Within r²SCAN, an ordered Cd0.5Hg0.5S(100) slab in Pmn21 (12.7 Å thick layer) is found to have an electron affinity χ of 4.5 eV. Within PBEsol+D3(BJ), an Al3As5GaIn(100) slab in Imm2 (6.1 Å thick layer) is found to have an electron affinity χ of 4.9 eV.